| formula | space group | system | theory | result |
|---|---|---|---|---|
| α-quartz SiO2 | P3221 | Cr on Si's site, charge -1, spin 3/2, about C2 symmetry | DFT-HSE06 | net spin on all the Cr atoms 2.75 electrons; net spin on all the O atoms 0.21 electrons; net spin on all the Si atoms 0.03 electrons |
| beta-Si3N4 | P6_3/m | Cr substitutional on Si (Cr_Si), net charge +1, electron spin 1/2, roughly Cs local symmetry | DFT-HSE06 | net spin on all the Cr atoms 1.18 electrons; net spin on all the N atoms -0.22 electrons; net spin on all the Si atoms 0.04 electrons |